K₃Cl₂Br (space group No. 164) was studied in optB88-vdW, where its theoretical bandgap equals 4.65 eV.

Nb₅MoC₃N₃ (space group No. 156) was studied in SevenNet-l3i5 (machine-learned potential), where its bulk elastic modulus equals 277 GPa.